Calculated properties

Within GGA-PBEsol, a sheet of ZrSeTe is found to have a work function of 4.97 eV.
Within GGA-PBE, a sheet of niobium(IV) oxide (NbO₂) (uniaxial ε = +0.8% along the shortest lattice translation) (remark: doubtful: the cells may differ in a second way, such as a distortion that only some of them made, so their differences needn't come from the stated change) is found to have a work function of 7.05 eV.
Within vdW-DF-C09, a sheet of TiSSe (remark: doubtful) is found to have a work function of 5.47 eV.
Within GGA-PBEsol, a sheet of Nb₂TaO₆ is found to have a work function of 5.37 eV.